Calculated properties

| crystal | symmetry | case | experimental value | functional | remark | result |
|---|---|---|---|---|---|---|
| orthorhombic SrRhCu | Imma, #74 | - | - | DFT (r2SCAN) | - | shear modulus of elasticity 33 GPa; elastic modulus 89 GPa |
| orthorhombic In2SnO4 | Pbca, #61 | - | - | r2SCAN+rVV10 | - | formation energy per atom -1.7 eV per atom |
| Fe2VSi | Fm-3m | (331) surface | - | DFT (r2SCAN) | - | surface energy 2.6 J/m² |
| orthorhombic Sc5Pt2Bi | Cmcm, #63 | - | - | the RPA on formation and cohesion (on r2SCAN's orbitals) | - | E_coh (RPA) 5.07 eV per atom; RPA energy of formation ΔE_f -0.90 eV per atom |
| monoclinic BiSc2F3 | P2/m, #10 | - | - | r2SCAN+rVV10 | - | average volume per atom 19 A^3/atom |
| cubic Co2VSi | Fm-3m, #225 | - | - | DFT (r2SCAN) | - | max. atomic moment 1.20 μ_B; μ_0M 0.78 T; abs((N_↑ − N_↓)/(N_↑ + N_↓)) at E_F 100 %; energy change from FM to the most stable non-FM ordering 99 meV per magnetic atom |
| trigonal Sr3WCr2MnCu2 | P-3m1, #164 | spin-unpolarized | - | DFT (r2SCAN) | - | formation energy per atom 0.2 eV per atom |
| monoclinic strontium peroxide | C2, #5 | - | SrO2 (tetragonal, I4/mmm): density = 4.7 g/cm³ | DFT (r2SCAN) | - | density ρ 4.31 g cm⁻³; E_coh 4.36 eV per atom |
| Er7Mn8O24 | Pm | - | - | r2SCAN+U | - | average volume per atom 11 A^3/atom |
| Ta2S5 | C2/m | - | - | r2SCAN+rVV10 | - | formation energy per atom -1.1 eV per atom |
| trigonal Be4Al4C5 | P-3m1, #164 | - | - | DFT (r2SCAN) | - | density ρ 2.79 g cm⁻³; decomposition energy (negative if stable) 48 meV per atom; E_coh 5.41 eV per atom |
| monoclinic W3O5 | P21/c, #14 | - | - | DFT (r2SCAN) | - | formation energy per atom -1.9 eV per atom |
| tetragonal Ta2MoC2 | P4/nmm, #129 | - | - | DFT (r2SCAN) | - | formation energy per atom -0.6 eV per atom |
| RaMn2N2 | I4/mmm | - | - | hybrid DFT (HSE06) | - | theoretical smallest direct gap 1.61 eV |
| Mg3IrO6 | Ia-3 | transition: Néel | - | r2SCAN fit to orders | - | T_N^MF (total-energy mapping) 279 K; Weiss constant from a fit to ordered spin states -305 K; magnon band width W_mag (fit to spin configurations) 48 meV; magnon velocity from energy mapping 20.0 km s⁻¹ |
| monoclinic YBiFeMoO7(0 2 1) slab | Cc, #9 | - | - | r2SCAN+rVV10 | perhaps lowered by a distortion | surface energy 1.0 J/m² |
| orthorhombic magnesium cyanamide(0 0 1) slab | Cmcm, #63 | - | - | r2SCAN+rVV10 | may be polar | surface energy 2.8 J/m² |
| SnS3 | P1 | - | - | r2SCAN+rVV10 | - | average volume per atom 24 A^3/atom |
| trigonal Nb2V5Cu3 | P3m1, #156 | - | - | DFT (r2SCAN) | - | density ρ 7.46 g cm⁻³; decomposition energy (negative if stable) 48 meV per atom; E_coh 4.78 eV per atom; DOS at the Fermi level 0.76 per eV per atom |
| tetragonal Cu5MnSe5 | I-4m2, #119 | - | - | r2SCAN+rVV10 | - | net spin moment 0.4 μB/atom |
| cubic ordered VW0.5Mo0.5 | F-43m, #216 | - | - | DFT (r2SCAN) | - | shear modulus of elasticity 64 GPa; elastic modulus 176 GPa |
| YBiCoS5 | P21 | - | - | r2SCAN+rVV10 | the magnetic order is undecided | net spin moment 0.1 μB/atom |
| rhombohedral BaNiAlSi2 | R-3m, #166 | - | - | DFT (r2SCAN) | - | density ρ 4.61 g cm⁻³; decomposition energy (negative if stable) 22 meV per atom; E_coh 4.45 eV per atom; DOS at the Fermi level 0.41 per eV per atom |
| monoclinic Li4NbO5 | C2/c, #15 | - | - | G₀W₀@HSE06 | - | smallest direct QP gap between same-spin bands from one-shot GW on HSE06 4.00 eV; spin splitting of the conduction band edge (HSE06+G0W0) 2.82 eV; QP energy gap E_g from HSE06-based G0W0 4.00 eV; VBM spin splitting (G0W0, HSE06 starting point) 0.00 eV |